| compound | symmetry | theory | remark | energy of mixing from LiBi and LiMg in the P4/mmm structure [meV/atom] |
|---|---|---|---|---|
| Li2MgBi | P4/mmm, #123 | RPBE | doubtful: the cell and its end members may not have kept one structure | -116.1 |
| Li4Mg3Bi | Im-3m, #229 | PBE | doubtful: the cell and its end members may not have kept one structure | -59.11 |